Computed values

One impact of a neutral 25 eV He atom on clean W(100) surface (incident along the normal, on a line that passes 0.81 Å from W at the top and 1.67 Å from W 1.5 Å below the top, slab at 0 K, depths below the host's highest atom, negative above it) was studied in r2SCAN molecular dynamics (remark: one trajectory, not a mean), where its depth of the projectile at t = 12.5 fs equals -0.20 Å, its depth of the projectile at t = 14.6 fs equals -0.02 Å, its depth of the projectile at t = 22.4 fs equals 0.34 Å, its depth of the projectile at t = 27.5 fs equals 0.79 Å, its depth of the projectile at t = 30.2 fs equals 0.42 Å and its depth of the projectile at t = 41.2 fs equals -1.75 Å.